Computed values

When Sc2Ni3Ge5 (Ibam) (no spin) is calculated with r²SCAN, the mean atomic volume is 15.4 Å³ per atom.
We ran r²SCAN+rVV10 on the (01-12) face of Li2Co3NbO8 (R-3m, No. 166) (remark: from the mean of two faces 2.0 eV apart; about 0.7 eV less on a face of like energy) and found that its ionisation energy I at the semilocal level is 4.89 eV and its electron affinity χ from a semilocal functional is 3.35 eV.